{"compound": "KLiMoO4·H2O", "space_group": "Pbca", "method": "HSE06", "calculated electronic band gap [eV]": 6.08}
{"compound": "γ-CaP2O6", "method": "HSE06", "calculated electronic band gap [eV]": 7.66}
{"compound": "NpInPb2Br8", "space_group": "P2/m", "method": "HSE06", "calculated electronic band gap [eV]": 2.67}
{"compound": "Tl5Br2F3", "space_group": "C2/m", "method": "HSE06", "calculated electronic band gap [eV]": 3.08}
{"compound": "C26H16N2S2", "space_group": "P-1", "method": "HSE06", "calculated electronic band gap [eV]": 2.18}
{"compound": "WYBaNaO6", "space_group": "F-43m", "method": "HSE06", "calculated electronic band gap [eV]": 3.93}
{"compound": "InAgBa2O4", "space_group": "P4/mmm", "method": "r2SCAN", "calculated electronic band gap [eV]": 1.69}
{"compound": "CrKP2O7", "space_group": "P21/c", "method": "HSE06", "calculated electronic band gap [eV]": 5.30}
{"compound": "NiCo2Ge", "space_group": "P4/mmm", "method": "HSE06", "calculated electronic band gap [eV]": 0.00}
{"compound": "Sr3P3O10Cl", "space_group": "Pnma", "method": "r2SCAN", "calculated electronic band gap [eV]": 6.10}
{"compound": "CaGeP2O8", "space_group": "C2/c", "method": "HSE06", "calculated electronic band gap [eV]": 6.44}
{"compound": "Au(AsF6)F", "space_group": "Imma", "method": "HSE06", "calculated electronic band gap [eV]": 2.64}
{"compound": "Al2MnH5", "space_group": "I4mm", "method": "HSE06", "calculated electronic band gap [eV]": 1.18}
{"compound": "BiAgCaSe3", "space_group": "P21/m", "method": "HSE06", "calculated electronic band gap [eV]": 1.69}
{"compound": "AlYS3", "space_group": "Ama2", "method": "HSE06", "calculated electronic band gap [eV]": 3.28}
{"compound": "SnSrBa", "space_group": "Pnma", "method": "HSE06", "calculated electronic band gap [eV]": 0.46}
{"compound": "ScNiLaS3", "space_group": "P21/m", "method": "HSE06", "calculated electronic band gap [eV]": 0.00}
{"compound": "VF5", "space_group": "P212121", "method": "HSE06", "calculated electronic band gap [eV]": 4.98}
{"compound": "SnPtRh6", "space_group": "C2/m", "method": "HSE06", "calculated electronic band gap [eV]": 0.00}
{"compound": "CuAu2PS4", "space_group": "P1", "method": "HSE06", "calculated electronic band gap [eV]": 1.77}
{"compound": "RhPt2CuO6", "space_group": "Cmmm", "method": "HSE06", "calculated electronic band gap [eV]": 0.00}
{"compound": "VHfSe4", "space_group": "P2/m", "method": "HSE06", "calculated electronic band gap [eV]": 0.00}
{"compound": "NiCa2N2", "space_group": "C2/m", "method": "HSE06", "calculated electronic band gap [eV]": 1.45}
{"compound": "GaMg23Y6", "space_group": "Fm-3m", "method": "r2SCAN", "calculated electronic band gap [eV]": 0.00}